Calculated properties

| crystal | space group | case | theory | remark | result |
|---|---|---|---|---|---|
| V_O+H+F near the interface of amorphous Al2O3 on amorphous InGaZnO4 | - | within non-crystalline Al2O3, 1.2 Å from interface no. 1 | r2SCAN | one site in one model; includes a wider rearrangement of the stack; a lower structure may be missing; not checked against measurements | energy of the passivating reaction with atom exchange against H2 and F2 molecules (negative when exothermic), Fermi level mid-gap in amorphous InGaZnO4 -4.16 eV; passivation reaction energy (negative if exothermic) from HF (Fermi level at mid-gap of amorphous InGaZnO4) -1.34 eV |
| polar orthorhombic (Pca21) Hf0.5Zr0.5O2 with Be on 3.12% of the cation sites and compensating vacancies on 1.56% of the O sites | - | (111) film at -2% biaxial strain, one quasi-random Zr16Hf15BeO63 cell | HSE06 on r²SCAN+rVV10 geometries | not checked against measurements | calculated electronic band gap (counting any defect levels) 5.51 eV |
| reaction SiH2I2* → SiH2I* + I* on Si-terminated PtSi(011) (axes b < a < c) precovered with 6.3 Cl per nm² | - | surface cell area 1.58 nm² | r²SCAN+rVV10//rev-vdW-DF2 | not checked against measurements; the surface itself rearranges | Δ_rE for separately adsorbed species 0.35 eV |
| β-trisilicon tetranitride | P63/m | Ag at the Si position, lowest-energy configuration for each charge state | HSE06 | not checked against measurements | triple acceptor level (2-/3-) above E_v 3.20 eV; d(E_T − E_V)/dp, -2/-3 level 13 meV/GPa; rate of change with pressure of E_C − E_T for the (-2/-3) level 1 meV/GPa |
| clean In-adatom InN(0001)-(2×2) surface | - | reaction H2(g) → H* + H* (dissociative adsorption; H goes to the In adatom and H to the In rest atom) at an adatom and the nearest rest atom (bare In and bare In), 1.30 nm² surface cell | r²SCAN+rVV10 | - | TS bond distance H-In, shorter of the two bonds formed in the reaction 1.90 Å; TS bond distance H-In, longer of the two bonds formed in the reaction 2.18 Å; d(H–H) at the TS (bond cleaved) 1.14 Å; lower bound on the magnitude of the imaginary frequency at the transition state 1098 cm^-1 |
| amorphous In-Ga-Zn oxide (In:Ga:Zn = 3:1:2) | - | O atom (bonded to 1 In and 3 Zn; to 2 In and 2 Zn without the defect; 3.75 Å from the defect) at interstitial H (charge +1; as a hydroxyl; nearest metals Zn at 2.2 Å, Ga at 2.5 Å, Ga at 2.8 Å, Zn at 2.8 Å and In at 3.0 Å) | r2SCAN | such values missed their lab check; a learned potential made the glass | ¹⁷O quadrupolar coupling constant C_Q 1.98 MHz; EFG asymmetry parameter η 0.14 |
| gaseous pyrrolidine | - | C atom (bonded to 2 H and 2 C; one of 2 alike), isolated molecule | r²SCAN+rVV10 | - | d(C–H) 1.09 Å; shortest C–C bond 1.54 Å; longest C–C bond 1.55 Å |
| gaseous Bi(SiH3) | - | name: (silyl)bismuth | ωB97M-V without VV10//ωB97X-D3(BJ) | - | molecular dipole moment 0.64 D |